Computed values

With PBEsol, we obtain for Re<sub>5</sub>In (space group Cmmm) a density of states within about 0.2 eV of the Fermi level of 0.992 states/eV per atom, a shear modulus (Hill average) of 85.93 GPa, a Young's modulus (Hill average) of 235.2 GPa, a Poisson's ratio (Hill average) of 0.368, a longitudinal speed of sound in a polycrystal of 4.671 km/s and a transverse speed of sound in a polycrystal of 2.132 km/s.
Calculations on Sn<sub>2</sub>BiTeSe<sub>3</sub> (space group C2) with r2SCAN yield a volume of 30.8 Å³ per atom.
Calculations on Pb<sub>7</sub>S<sub>6</sub>Te (space group R-3m) with r2SCAN (remark: doubtful) yield a mean electron effective mass of 0.18 electron masses.
Calculations on TlTeS (space group P2<sub>1</sub>/c) with PBEsol+D3(BJ) yield a calculated band gap of 0.00 eV.
With PBEsol, we obtain for CrV<sub>2</sub>MoO<sub>6</sub> (space group R3) (-2.4% biaxial strain in the (0001) plane) a strain normal to the (0001) plane of 2.219 %.
Calculations on RbKAuP (space group P2<sub>1</sub>/m) with SevenNet-l3i5 (machine-learned potential) yield a lowest optical phonon at the zone centre (negative if imaginary) of 38.33 cm⁻¹.
Calculations on NbGe (space group Immm) (+1.5% uniaxial strain along [100]) with BEEF-vdW yield a calculated band gap of 0.00 eV.
Calculations on Ga<sub>5</sub>Al<sub>2</sub>As<sub>5</sub>Sb<sub>2</sub> (space group R3m) with PBEsol yield a calculated band gap of 0.00 eV.
Calculations on TiTaFeCo (space group F-43m) (-3% biaxial strain in the (001) plane, other dimensions held) with PBEsol yield a net magnetic moment of 0.36 μB per atom.
With r2SCAN, we obtain for V2Si5C7 (space group R3m) a volume of 10.7 Å³ per atom.
Calculations on IrPt<sub>2</sub>PdSi<sub>4</sub> (space group Pm) (-1% biaxial strain in the (010) plane) with r2SCAN yield a density of states within about 0.2 eV of the Fermi level of 0.218 states/eV per atom, an energy relative to the unstrained cell of 2.595 meV/atom and a mean in-plane stress, positive in tension of -2.861 GPa.
With MACE-MPA-0 (machine-learned potential), we obtain for Na<sub>2</sub>AlFeO<sub>4</sub> (space group P2/m) a volume of 10.5 Å³ per atom.
With r2SCAN+SOC, we obtain for Lu<sub>8</sub>O<sub>8</sub>H<sub>7</sub>F (space group R3m) (at 15 GPa) a hole mass (harmonic mean over directions) of 1.340 m_e.
With mTASK, we obtain for SrMg<sub>2</sub>Te<sub>3</sub> (space group P-3m1) a hole mass (harmonic mean over directions) of 0.401 m_e.
With WC, we obtain for TiGa<sub>2</sub> (space group Cmmm) (-2.4% uniaxial strain along [010]) a density of states within about 0.2 eV of the Fermi level of 0.384 states/eV per atom.
Calculations on V<sub>2</sub>MoSi (space group Ama2) with HSE06 (remark: doubtful: it includes the strain energy of another functional's geometry) yield a formation energy of -0.58 eV per atom.
Calculations on ordered Cu<sub>2</sub>Al<sub>0.5</sub>In<sub>0.5</sub>S<sub>3</sub> (space group Cm) (+2% uniaxial strain along [001]) with HISS yield a density of states within about 0.4 eV of the Fermi level of 0.373 states/eV per atom, an energy relative to the unstrained cell of 1.769 meV/atom and a uniaxial stress, positive in tension of 1.581 GPa.
Calculations on ZnCdMnNbO<sub>6</sub> (space group P1) (spins ferromagnetic) with r2SCAN yield a net magnetic moment of 0.40 μB per atom.
With r2SCAN, we obtain for CoCN2 (space group P63/mmc) a volume of 8.9 Å³ per atom.
With LDA, we obtain for C<sub>4</sub>Cl<sub>4</sub>S<sub>3</sub> (space group P-1) (remark: doubtful: it includes the strain energy of another functional's geometry) a formation energy of 0.00 eV per atom.
With HSE06+D3(BJ), we obtain for IFCl<sub>2</sub> (space group P-1) a bulk modulus of 10 GPa.
With mBEEF, we obtain for HfPd<sub>2</sub>O<sub>6</sub> (space group P-31m) a calculated smallest direct gap of 1.737 eV.
With r2SCAN+D3(BJ), we obtain for C<sub>4</sub>H<sub>12</sub>F<sub>4</sub>O<sub>2</sub>Se<sub>2</sub>Sn<sub>2</sub> (space group P-1) (at 1.5 GPa) a lowest optical phonon at the zone centre (negative if imaginary) of 56.84 cm⁻¹.
With MACE-MPA-0 (machine-learned potential), we obtain for rock-salt SnAs (space group Fm-3m) (remark: without LO-TO splitting) a highest zone-center phonon frequency of 90 cm⁻¹.